Simulation summary

rev-vdW-DF2 predicts that Rh(cod)Cp adsorbed on Rh(211) precovered with 7.9 O per nm² (1.78 nm² cell, cod: 1,5-cyclooctadiene) has a net Bader charge on the adsorbate of 0.20 e, a work function change on adsorption of -0.93 eV and a highest harmonic wavenumber of the adsorbate of 3074 cm-1. rev-vdW-DF2 gives H adatom on Ru(0001) precovered with 1.3 hexafluoroacetylacetonate per nm² (1.59 nm² cell, hfac: hexafluoroacetylacetonate) a net Bader charge on the adsorbate of -0.26 e, a work function change on adsorption of 0.00 eV and a highest harmonic wavenumber of the adsorbate of 1082 cm-1.